Simulation summary

* the gas-phase dissociative electron attachment e⁻ + Si(iBu)Cl2 → SiCl2 + iBu⁻: B2GP-PLYP-D3(BJ)//ωB97X-D3(BJ) (remark: not checked against measurements) thermochemical reaction threshold ΔE(0 K) 1.99 eV
* InGaZnO4 in the amorphous phase, Zn atom (bonded to 4 O; 3.77 Å from the defect) at interstitial H (charge +1; as a hydroxyl; nearest metals Ga at 2.4 Å, In at 2.5 Å, In at 2.7 Å, In at 2.9 Å and In at 3.0 Å): r2SCAN (remark: not checked against measurements; a learned potential made the glass; without the cell's charged background, about 0.2 eV higher per unit of positive charge; with the core hole its sign may differ) initial-state ΔBE(Zn 1s) vs. the Zn mean in the defect-free film 0.71 eV, initial-state ΔBE(Zn 1s) vs. the same atom without the defect 0.27 eV